Calculated properties

Q: What does harmonic transition-state theory on RPBE//rev-vdW-DF2 give for the Si2Cl6* → SiCl2SiCl3* + Cl* step on Si-terminated NbSi2(10-12) at a CH3 precoverage of 6.5 nm⁻² (slab cell with a surface area of 1.53 nm²) (remark: the surface itself rearranges; the layer rearranges into a higher form than its reference, and a lower one may exist; may include a further rebuilding of the surface; no saddle, and the path may rise further; may be too fast, as any rise to the separated fragments isn't counted; the reactant is unbound in this method, so this means little)?
A: The log10 of the rate constant of the forward reaction in s⁻¹ at 200 °C is -20.9, the log10 of the rate constant of the forward reaction in s⁻¹ at 300 °C is -15.3 and the log10 of the rate constant of the forward reaction in s⁻¹ at 400 °C is -11.3.

Task: estimate the harmonic transition-state theory on r2SCAN+rVV10//rev-vdW-DF2 result for the reaction Rh(C2H4)2(acac)* → Rh(CH3C(O)CHC(CH2)O)(C2H4)2* + H* on Rh(111) precovered with 11.4 Al per nm² (1.57 nm² cell, acac: acetylacetonate) (remark: the same calculation in rev-vdW-DF2 missed its lab check on clean surfaces' barriers; the surface itself rearranges; it may split as it lands; the layer has a lower arrangement that the search missed; the barrier may be far too high, as the path may not begin at the reactant's lowest pose; the search may have missed a lower arrangement of the layer; the slab's lower magnetic state isn't used; may be too fast, as any rise to the separated fragments isn't counted).
Answer: log10 of the rate constant of the forward reaction in s⁻¹ at 200 °C -7.1, log10 of the rate constant of the forward reaction in s⁻¹ at 300 °C -3.3 and log10 of the rate constant of the forward reaction in s⁻¹ at 400 °C -0.7

Q: What does harmonic transition-state theory on RPBE//rev-vdW-DF2 give for the reaction AlCpI* → AlI* + (Cp)* on Al-terminated Ni2Al3(10-11) (remark: the barrier may be far too high, as the top wasn't joined to the reactant; no saddle, as the path falls straight to the products)?
A: The log10 of the rate constant of the forward reaction in s⁻¹ at 200 °C is 10.9, the log10 of the rate constant of the forward reaction in s⁻¹ at 300 °C is 11.3, the log10 of the rate constant of the forward reaction in s⁻¹ at 400 °C is 11.5 and the 300 °C reverse rate constant per site at unit coverages, log10(k/s⁻¹) is 4.4.

Task: estimate the harmonic transition-state theory on rev-vdW-DF2 result for the reaction Ni(CO)4* → Ni(CO)3* + CO* on Si-terminated NiSi2(111) precovered with 5.2 CO per nm² (1.15 nm² cell) (remark: this method missed its lab check on clean surfaces' barriers; the surface itself rearranges; may be too fast, as any rise to the separated fragments isn't counted).
Answer: log10 of the rate constant of the forward reaction in s⁻¹ at 200 °C 6.8, log10 of the rate constant of the forward reaction in s⁻¹ at 300 °C 7.6 and log10 of the rate constant of the forward reaction in s⁻¹ at 400 °C 8.2

Q: What does harmonic transition-state theory on optB88-vdW//rev-vdW-DF2 give for the reaction HfCp(NH)Cl3* → HfCpCl3* + NH* on Hf/N-terminated HfN(100) (remark: the same calculation in rev-vdW-DF2 missed its lab check on barriers)?
A: The log10 of the rate constant of the forward reaction in s⁻¹ at 200 °C is -9.2, the log10 of the rate constant of the forward reaction in s⁻¹ at 300 °C is -5.4, the log10 of the rate constant of the forward reaction in s⁻¹ at 400 °C is -2.8 and the 300 °C reverse rate constant per site at unit coverages, log10(k/s⁻¹) is 6.5.

Task: estimate the harmonic transition-state theory on r2SCAN+rVV10//rev-vdW-DF2 result for AlCl2_ads → AlCl_ads + Cl_ads on aluminum-terminated NiAl(100) (remark: the same calculation in rev-vdW-DF2 missed its lab check on barriers).
Answer: log10 of the rate constant of the forward reaction in s⁻¹ at 200 °C 10.8, log10 of the rate constant of the forward reaction in s⁻¹ at 300 °C 11.1, log10 of the rate constant of the forward reaction in s⁻¹ at 400 °C 11.4 and 300 °C reverse rate constant per site at unit coverages, log10(k/s⁻¹) 5.6

Q: What does harmonic transition-state theory on RPBE//rev-vdW-DF2 give for the reaction SiH2Cl2* → SiH2Cl* + Cl* on Ni-terminated δ-Ni2Si(100) (axes b < a < c) precovered with 5.7 Cl per nm² (slab cell with a surface area of 1.05 nm²) (remark: the layer rearranges into a higher form than its reference, and a lower one may exist; the barrier may be too high, as the path starts above the reactants' lowest state)?
A: The log10 of the rate constant of the forward reaction in s⁻¹ at 200 °C is 3.3, the log10 of the rate constant of the forward reaction in s⁻¹ at 300 °C is 5.0 and the log10 of the rate constant of the forward reaction in s⁻¹ at 400 °C is 6.1.

Q: What does harmonic transition-state theory on optB88-vdW//rev-vdW-DF2 give for the reaction ScHCp2* + H* → ScCp2* + H2* on Al/Sc-terminated Al3Sc(111) (remark: the same calculation in rev-vdW-DF2 missed its lab check on barriers; an adsorbate's ring lies on the surface, and has nearly left its metal; only an estimate, as no saddle converged)?
A: The log10 of the forward rate constant in site⁻¹ s⁻¹ at 200 °C and unit coverages is -0.1, the log10 of the forward rate constant in site⁻¹ s⁻¹ at 300 °C and unit coverages is 2.2 and the log10 of the forward rate constant in site⁻¹ s⁻¹ at 400 °C and unit coverages is 3.8.

Q: What does harmonic transition-state theory on rev-vdW-DF2 give for the reaction TaI5* + Si* → TaI4* + SiI* on Si-terminated TaSi2(10-12) precovered with 11.8 Si per nm² (1.53 nm² cell) (remark: this method missed its lab check on clean surfaces' barriers; an adsorbed state may be short-lived; the surface itself rearranges; the barrier may be too high, as the path starts above the reactants' lowest state; may be too fast, as any rise to the separated fragments isn't counted)?
A: The log10 of the forward rate constant in site⁻¹ s⁻¹ at 200 °C and unit coverages is 3.4, the log10 of the forward rate constant in site⁻¹ s⁻¹ at 300 °C and unit coverages is 5.0 and the log10 of the forward rate constant in site⁻¹ s⁻¹ at 400 °C and unit coverages is 6.1.

Task: estimate the harmonic transition-state theory on r2SCAN+rVV10//rev-vdW-DF2 result for the reaction Mo(CH2CHCH2)Cp(CO)2* → Mo(CH2CHCH)Cp(CO)2* + H* on Mo(110) precovered with 9.1 CO per nm² (1.75 nm² cell) (remark: the same calculation in rev-vdW-DF2 missed its lab check on clean surfaces' barriers; may be too fast, as any rise to the separated fragments isn't counted).
Answer: log10 of the rate constant of the forward reaction in s⁻¹ at 200 °C 9.1, log10 of the rate constant of the forward reaction in s⁻¹ at 300 °C 9.9 and log10 of the rate constant of the forward reaction in s⁻¹ at 400 °C 10.5

Task: estimate the harmonic transition-state theory on optB88-vdW//rev-vdW-DF2 result for the reaction CH2C(CH)NH2* → CH2C(CH)NH* + H* on Al/Cu-terminated θ-CuAl2(101) (remark: the same calculation in rev-vdW-DF2 missed its lab check on barriers; the surface itself rearranges).
Answer: log10 of the rate constant of the forward reaction in s⁻¹ at 200 °C 0.2, log10 of the rate constant of the forward reaction in s⁻¹ at 300 °C 2.3 and log10 of the rate constant of the forward reaction in s⁻¹ at 400 °C 3.8

Q: What does harmonic transition-state theory on optB88-vdW//rev-vdW-DF2 give for the reaction TiCpCl3* → Ti(cyclo[CCHCHCHCH])Cl3* + H* on Al-terminated γ-TiAl(110) precovered with 6.6 H per nm² (slab cell with a surface area of 1.37 nm²) (remark: the same calculation in rev-vdW-DF2 missed its lab check on clean surfaces' barriers; the layer rearranges into a lower form than its reference; the layer has a lower arrangement that the search missed; counts from the reactant's rearranged layer; the top may be too high, as its layer is in a higher form than the reactant's; may be too fast, as any rise to the separated fragments isn't counted)?
A: The log10 of the rate constant of the forward reaction in s⁻¹ at 200 °C is -0.1, the log10 of the rate constant of the forward reaction in s⁻¹ at 300 °C is 2.1 and the log10 of the rate constant of the forward reaction in s⁻¹ at 400 °C is 3.7.

Task: estimate the harmonic transition-state theory on optB88-vdW//rev-vdW-DF2 result for the breakup of adsorbed Al(CH3CH(CH2)CH3)Cl into surface-bound AlCl and CH3CH(CH2)CH3 fragments on the Al/Ru-terminated (110) face of RuAl (remark: the same calculation in rev-vdW-DF2 missed its lab check on barriers).
Answer: log10 of the rate constant of the forward reaction in s⁻¹ at 200 °C 8.6, log10 of the rate constant of the forward reaction in s⁻¹ at 300 °C 9.2, log10 of the rate constant of the forward reaction in s⁻¹ at 400 °C 9.7 and 300 °C reverse rate constant per site at unit coverages, log10(k/s⁻¹) 9.1

Q: What does harmonic transition-state theory on r2SCAN+rVV10//rev-vdW-DF2 give for dissociation of adsorbed HCOOH into adsorbed HCO and OH on Ru(0001) with 1.3 cyclopentadienyl (Cp) per nm² already adsorbed (slab cell with a surface area of 1.59 nm²) (remark: the same calculation in rev-vdW-DF2 missed its lab check on clean surfaces' barriers)?
A: The log10 of the rate constant of the forward reaction in s⁻¹ at 200 °C is 10.5, the log10 of the rate constant of the forward reaction in s⁻¹ at 300 °C is 10.8 and the log10 of the rate constant of the forward reaction in s⁻¹ at 400 °C is 11.0.

Q: What does harmonic transition-state theory on r2SCAN+rVV10//rev-vdW-DF2 give for HI* dissociation to H* and I* on the Si/Ti-terminated Ti5Si3(0001) surface (remark: the same calculation in rev-vdW-DF2 missed its lab check on barriers; run without spin, with rev-vdW-DF2's change with spin added; the program warned about an electronic state; the saddle is mainly another motion than the bond's breaking)?
A: The log10 of the rate constant of the forward reaction in s⁻¹ at 200 °C is 12.0, the log10 of the rate constant of the forward reaction in s⁻¹ at 300 °C is 12.1, the log10 of the rate constant of the forward reaction in s⁻¹ at 400 °C is 12.2, the 300 °C reverse rate constant per site at unit coverages, log10(k/s⁻¹) is -19.1 and the log10 of the reactive sticking coefficient at 300 °C is 0.0.

Q: What does harmonic transition-state theory on optB88-vdW//rev-vdW-DF2 give for the reaction AlI3* → AlI2* + I* on Al-terminated Al3Ta(110) precovered with 8.6 CH3O per nm² (1.4 nm² cell) (remark: the same calculation in rev-vdW-DF2 missed its lab check on clean surfaces' barriers; an adsorbed state may be short-lived; the layer has a lower arrangement that the search missed; the surface itself rearranges; only an estimate, as no saddle converged; may be too fast, as any rise to the separated fragments isn't counted)?
A: The log10 of the rate constant of the forward reaction in s⁻¹ at 200 °C is 5.9, the log10 of the rate constant of the forward reaction in s⁻¹ at 300 °C is 7.1 and the log10 of the rate constant of the forward reaction in s⁻¹ at 400 °C is 7.9.

Q: What does harmonic transition-state theory on RPBE//rev-vdW-DF2 give for Si3H8* → SiH3SiH2SiH2* + H* on NiSi(111) (Ni/Si-terminated) with 0.6 nm⁻² of preadsorbed 1,4-diisopropyl-1,4-diazabutadiene (1.54 nm² cell, iPr-dad: 1,4-diisopropyl-1,4-diazabutadiene) (remark: an adsorbed state may be short-lived; getting through the layer probably has a higher barrier; no saddle, as the path falls straight to the products; the reactant is unbound in this method, so this means little)?
A: The log10 of the rate constant of the forward reaction in s⁻¹ at 200 °C is 10.3, the log10 of the rate constant of the forward reaction in s⁻¹ at 300 °C is 10.5 and the log10 of the rate constant of the forward reaction in s⁻¹ at 400 °C is 10.6.

Task: estimate the harmonic transition-state theory on optB88-vdW//rev-vdW-DF2 result for the reaction Al(N(CH3)2)Cl* → Al(N(CH3)2)* + Cl* on Al/Cu-terminated η2-CuAl(001) (axes b < c < a) (remark: the same calculation in rev-vdW-DF2 missed its lab check on barriers).
Answer: log10 of the rate constant of the forward reaction in s⁻¹ at 200 °C 5.4, log10 of the rate constant of the forward reaction in s⁻¹ at 300 °C 6.6, log10 of the rate constant of the forward reaction in s⁻¹ at 400 °C 7.5 and 300 °C reverse rate constant per site at unit coverages, log10(k/s⁻¹) 8.3

Q: What does harmonic transition-state theory on r2SCAN+rVV10//rev-vdW-DF2 give for SiH2F2_ads → SiHF2_ads + H_ads on silicon-terminated Mo5Si3(110) (remark: the same calculation in rev-vdW-DF2 missed its lab check on barriers; the barrier may be too low, as DFT didn't follow the whole path; it probably has a faster way to split)?
A: The log10 of the rate constant of the forward reaction in s⁻¹ at 200 °C is 12.2, the log10 of the rate constant of the forward reaction in s⁻¹ at 300 °C is 12.3, the log10 of the rate constant of the forward reaction in s⁻¹ at 400 °C is 12.3, the 300 °C reverse rate constant per site at unit coverages, log10(k/s⁻¹) is 6.4 and the log10 of the reactive sticking coefficient at 300 °C is 0.0.

Q: What does harmonic transition-state theory on rev-vdW-DF2 give for the elementary step CH3C(O)O* + O* → CH2C(O)O* + OH* on Ir(100) (remark: this method missed its lab check on barriers; the barrier may be too low, as DFT didn't follow the whole path; a lower minimum lies just before the saddle)?
A: The log10 of the forward rate constant in site⁻¹ s⁻¹ at 200 °C and unit coverages is 0.1, the log10 of the forward rate constant in site⁻¹ s⁻¹ at 300 °C and unit coverages is 2.0 and the log10 of the forward rate constant in site⁻¹ s⁻¹ at 400 °C and unit coverages is 3.5.

Q: What does harmonic transition-state theory on optB88-vdW//rev-vdW-DF2 give for H loss from CH3CH2CH2CH2* to give CH3CH2CH2CH* and H* on the Si-terminated (210) facet of HfSi (axis convention b < c < a) (remark: the same calculation in rev-vdW-DF2 missed its lab check on barriers)?
A: The log10 of the rate constant of the forward reaction in s⁻¹ at 200 °C is 5.5, the log10 of the rate constant of the forward reaction in s⁻¹ at 300 °C is 6.9, the log10 of the rate constant of the forward reaction in s⁻¹ at 400 °C is 7.8 and the 300 °C reverse rate constant per site at unit coverages, log10(k/s⁻¹) is 3.1.

Task: estimate the harmonic transition-state theory on optB88-vdW//rev-vdW-DF2 result for the reaction SiH3CH3* → SiH2CH3* + H* on Ru/Si-terminated CsCl-type RuSi(110) precovered with 13.4 O per nm² (0.97 nm² cell) (remark: the same calculation in rev-vdW-DF2 missed its lab check on clean surfaces' barriers; the surface itself rearranges; the layer rearranges into a lower form than its reference; it may split as it lands; the layer has a lower arrangement that the search missed; counts from the reactant's rearranged layer; the top may be too high, as its layer is in a higher form than the reactant's; may include a further rebuilding of the surface; the barrier may be too low, as DFT didn't follow the whole path).
Answer: log10 of the rate constant of the forward reaction in s⁻¹ at 200 °C -4.1, log10 of the rate constant of the forward reaction in s⁻¹ at 300 °C -1.6 and log10 of the rate constant of the forward reaction in s⁻¹ at 400 °C 0.2

Task: estimate the harmonic transition-state theory on r2SCAN+rVV10//rev-vdW-DF2 result for the splitting of surface-bound SiCl3I into surface-bound SiCl3 and one iodine adatom on the silicon/titanium-terminated (131) face of C54 TiSi2 (a-axis shortest, c-axis longest) (remark: the same calculation in rev-vdW-DF2 missed its lab check on barriers; an adsorbate has partly split; it probably has a faster way to split).
Answer: log10 of the rate constant of the forward reaction in s⁻¹ at 200 °C 11.3, log10 of the rate constant of the forward reaction in s⁻¹ at 300 °C 11.5 and log10 of the rate constant of the forward reaction in s⁻¹ at 400 °C 11.6

Q: What does harmonic transition-state theory on rev-vdW-DF2 give for the reaction SiN(CH3)2* + H* → HN(CH3)2* + Si* on Sc/Si-terminated ScSi(010) (axes c < a < b) (remark: this method missed its lab check on barriers; a lower path, on which other bonds change too, may exist)?
A: The log10 of the forward rate constant in site⁻¹ s⁻¹ at 200 °C and unit coverages is -6.1, the log10 of the forward rate constant in site⁻¹ s⁻¹ at 300 °C and unit coverages is -2.7, the log10 of the forward rate constant in site⁻¹ s⁻¹ at 400 °C and unit coverages is -0.3 and the 300 °C reverse rate constant per site at unit coverages, log10(k/s⁻¹) is -2.5.